With EAM (force field), we obtain for FeCoPt [P3m1] (remark: without LO-TO splitting) a highest zone-center phonon of 274 cm⁻¹.
Calculations on GaAl2B3P6 [P3m1] with MACE-MPA-0 (machine-learned potential) yield a volume of 15.9 Å³ per atom.
With PBE+D4, we obtain for CuSe [F-43m] a bulk modulus of 78 GPa.
With GGA-PBE, we obtain for Ti2SiGe [Pmmm] a volume of 15.4 Å³ per atom.
With r2SCAN+rVV10, we obtain for TiMoSe2S2 [P-6m2] a calculated band gap of 0.00 eV.
Calculations on V2InO4 [Fd-3m] with GGA-PBEsol (remark: not the ground state; doubtful: it includes the strain energy of another functional's geometry) yield a formation energy of -1.97 eV per atom.
With BLYP, we obtain for ordered RuGe0.25Si0.75 [R3] a volume of 14.7 Å³ per atom.
Calculations on In6AlSb7 [R3] (-3.6% biaxial strain in the (0001) plane) with GGA-PBE yield a volume of 33.7 Å³ per atom.